Computed values

At the DD-r2SCAN level, a substitutional B atom paired with a substitutional Se atom in diamond cubic Si (net spin 0 μB at charge +1 and 1 μB at charge 0) shows a mass-weighted displacement ΔQ between the charge states (+1/0) of 0.45 amu^½ Å and a largest displacement of an atom between the charge states (+1/0) of 0.02 Å. At the r²SCAN level, a Sc atom occupying a Si lattice site paired with a Si-site vacancy in 4H-SiC (P6₃mc) (on the hexagonal site of Si and the quasi-cubic site of Si, net spin 3 μB at charge -2 and 2 μB at charge -3) (remark: the same atoms are lower as another defect; the spin is unsure; the pair isn't bound at some charges) shows a mass-weighted displacement ΔQ between the charge states (-2/-3) of 1.49 amu^½ Å and a largest displacement of an atom between the charge states (-2/-3) of 0.18 Å. According to HSE, interstitial Ni in monoclinic HfO2 (P21/c) (net spin 0 μB at charge 0 and 1 μB at charge -1) (remark: one charge is never the lowest (negative U)) has a mass-weighted displacement ΔQ between the charge states (0/-1) of 2.53 amu^½ Å and a largest displacement of an atom between the charge states (0/-1) of 0.18 Å. According to HISS, an Al atom occupying a Si lattice site paired with F in an interstitial position in α-quartz SiO₂ (net spin 1 μB at charge +1 and 0 μB at charge 0) (remark: the same atoms are lower as another defect) has a mass-weighted displacement ΔQ between the charge states (+1/0) of 2.22 amu^½ Å and a largest displacement of an atom between the charge states (+1/0) of 0.17 Å. At the HSE level, Au on Al's site in alpha-Al2O3 (R-3c) (net spin 1 μB at charge +1 and 2 μB at charge 0) shows a mass-weighted displacement ΔQ between the charge states (+1/0) of 1.83 amu^½ Å and a largest displacement of an atom between the charge states (+1/0) of 0.13 Å. According to HISS, Zn on Al's site next to a vacancy of N in wurtzite AlN (P63mc) (net spin 1 μB at charge +1 and 0 μB at charge 0) has a mass-weighted displacement ΔQ between the charge states (+1/0) of 2.95 amu^½ Å and a largest displacement of an atom between the charge states (+1/0) of 0.35 Å. According to r²SCAN, Rh on Mg's site in MgO (Fm-3m) (net spin 1 μB at charge 0 and 2 μB at charge -1) has a mass-weighted displacement ΔQ between the charge states (0/-1) of 1.53 amu^½ Å and a largest displacement of an atom between the charge states (0/-1) of 0.15 Å.